Simulation summary

monoclinic Sc4FeGa (No. 15), (110)-oriented surface, 12.5 Å thick film; mBEEF; density of states within about 0.2 eV of the Fermi level: 1.026 states/eV per atom
trigonal CoNi4Cu3 (No. 156), (11-20)-oriented surface, 4.9 Å thick film; r2SCAN meta-GGA; density of states within about 0.2 eV of the Fermi level: 0.858 states/eV per atom; spin polarisation near the Fermi level: -69.78 %; largest spin moment on one atom: 2.077 μB